Calculated properties

Sr₅Ge₅Si₂ [#12] by DFT-r2SCAN → electrons per atom (filled shells, Ge 4s) 1.6, band centre from the Fermi level (filled shells, Ge 4s) -8.21 eV, electrons per atom (filled shells, Ge 4p) 3.4, band centre from the Fermi level (filled shells, Ge 4p) -2.22 eV, electrons per atom (filled shells, Si 3p) 3.1, band centre from the Fermi level (filled shells, Si 3p) -3.50 eV
YIrAs (yttrium iridium arsenide) [#189] by DFT-r2SCAN → electrons per atom (filled shells, Y 4d) 2.3, band centre from the Fermi level (filled shells, Y 4d) -3.27 eV, electrons per atom (filled shells, Ir 5d) 8.0, band centre from the Fermi level (filled shells, Ir 5d) -3.03 eV, electrons per atom (filled shells, As 4s) 1.5, band centre from the Fermi level (filled shells, As 4s) -12.37 eV
C₁₄H₁₂O₄ [#2] by r2SCAN+rVV10 → energy of formation -0.3 eV/atom
CaY₃Ni₁₄ intermetallic [#160] by DFT-r2SCAN → net moment 0.2 μB/atom
Cs₃Cd₂PuBr₉ (cesium cadmium plutonium bromide) [#164] by r2SCAN+U → states at the Fermi level 0.25 per eV per atom
Ni₂Pt intermetallic [#141] by DFT-r2SCAN → log moment slope with log volume 0.63, hydrostatic bulk modulus 228 GPa
Sc2Ti2Sn2O [I4/mmm] by DFT-r2SCAN → nearest neighbours (Ti–O) 2.10 Å, nearest neighbours (Sc–O) 2.31 Å, nearest neighbours (Ti–Sn) 2.96 Å
Sr₂HfS₄ (strontium hafnium sulfide) [#55] by r2SCAN+rVV10 → shear modulus 33.0 GPa, Young's modulus 83.7 GPa, Poisson ratio 0.27, density 4.64 g/cm³, hydrostatic bulk modulus 59.9 GPa, universal anisotropy index 0.32